Calculated properties

r2SCAN+rVV10 predicts that Y2ZrC2 (P-3m1) (remark: the magnetic order is undecided) has a magnetic moment of 0.08 Bohr magnetons per atom. r2SCAN meta-GGA predicts that Pt₂PdCo (R3m, No. 160) has a maximum local magnetic moment of 2.24 μ_B, a magnetic polarization J of 0.61 T, a magnitude of the spin polarisation P at the Fermi energy of 49 % and a FM stabilisation energy against the most favourable competing order of 6 meV per magnetic atom. r2SCAN meta-GGA predicts that the (13̄2) Rh₇Ta₄Hf₂Sb₆As surface (P1, No. 1) (remark: may be polar) has a surface energy of 1.79 J/m^2. r2SCAN meta-GGA gives MgCa₂ (Fddd, No. 70) a V/N of 36.6 Å³ per atom. HSE06+D3 predicts that InGaO₄H₂ (P2₁/m, No. 11) has a magnetic moment of 0.00 Bohr magnetons per atom. r2SCAN meta-GGA predicts that Hf₃Sc₂Si₃ (P6₃/mcm, No. 193) has an average formation energy E_f for a vacancy set of 2.67 eV. HSE06 hybrid DFT gives TaCu₂KS₄ (Ama2, No. 40) a computed energy gap of 3.04 eV. r2SCAN+rVV10 predicts that AlSiNTe₂ (P3m1, No. 156) has a formation enthalpy of -0.27 eV/atom. r2SCAN+rVV10 predicts that Rb₄SeS₃ (P31m, No. 157) (remark: with most of the surface rearranged) has a ⟨γ⟩_Wulff of 0.31 J/m^2 and a degree of flatness of the equilibrium particle shape of 1. r2SCAN+rVV10 gives Sc5Ag2Sb (I4/mcm) a formation enthalpy of -0.43 eV/atom. r2SCAN meta-GGA predicts that the (100) FeMoSi surface (F4̄3m, No. 216) (without spin polarization) has a surface energy of 3.30 J/m^2. r2SCAN+U gives MoCrO₄ (P4̄2₁m, No. 113) an OER overpotential of 0.31 V, a ΔG(OH* → O*) of 1.54 eV, a Gibbs free energy of OH adsorption of 0.72 eV and an absolute deviation of ΔG_O − ΔG_OH from 1.6 eV of 0.06 eV. r2SCAN meta-GGA gives Ru₂FrP₂ (I4/mmm, No. 139) a modulus of rigidity of 34 GPa and a tensile modulus of 86 GPa. r2SCAN+rVV10 predicts that Zn₈TlTe₆Se₃ (P1, No. 1) has a formation enthalpy of -0.54 eV/atom. HSEsol gives Sn2Ge3O8 (R-3m) a computed direct gap E_g^dir of 4.59 eV, a bandgap calculated with spin–orbit coupling (SOC) of 4.28 eV, a crystal density of 4.80 g cm⁻³ and an E_hull (compound itself excluded from the hull) of 75 meV/atom. r2SCAN meta-GGA gives Cu2InGa5As4S4 (P-4m2) a formation enthalpy of -0.55 eV/atom. DFT (PBEsol) predicts that ScZr2C3 (C2/m) has a crystal density of 5.78 g cm⁻³, an E_hull (compound itself excluded from the hull) of 82 meV/atom and a density of states at the Fermi energy of 0.34 per eV per atom. r2SCAN+U gives V₂MgO₅ (Cmcm, No. 63) a crystal density of 3.39 g cm⁻³ and an E_hull (compound itself excluded from the hull) of 20 meV/atom. r2SCAN meta-GGA predicts that the (010) NiAc₄BaS₄ surface (Cmcm, No. 63) (without spin polarization) has a WF of 1.18 eV. r2SCANh predicts that Sr15SnW8O40 (P1) has a V/N of 13.8 Å³ per atom. r2SCAN meta-GGA gives LiGaSiO4 (Imma) a modulus of rigidity of 102 GPa and a tensile modulus of 254 GPa. rev-vdW-DF2 predicts that CaTe (P63/mmc) has a crystal density of 4.34 g cm⁻³. Experimentally, CaTe (B1, Fm-3m) has a density of 4.33 g/cm³. r2SCAN meta-GGA predicts that SmCo2Ge2 (I4/mmm) has a V/N of 16.3 Å³ per atom. r2SCAN meta-GGA gives Sm9Si2As8 (R-3m) (remark: 4f moments left out) a magnetic moment of 0.00 Bohr magnetons per atom.